Calculated properties

* ScPd₂Zn₃ (P6/mmm), In substituting for Zn, 1 out of 18: hybrid DFT (HSE06) D(E) averaged from about 0.4 eV below to about 0.4 eV above EF 0.455 states/eV per atom